Simulation summary

1. Y2In3 in Fdd2: DFT-r2SCAN calculated band gap Eg 0.00 eV
2. monoclinic Pd₅Se₂ in C2/c, monoclinic: DFT-r2SCAN shear modulus of elasticity 26 GPa, E-modulus 72 GPa
3. beta-FeSi₂: perturbation theory (r2SCAN) high-frequency dielectric constant ε∞ used in the AMSET calculation 21.0
4. cubic Fe₂Cu₃CaSb₂O₁₂ in Pn-3, cubic: r2SCAN+U compression modulus 203 GPa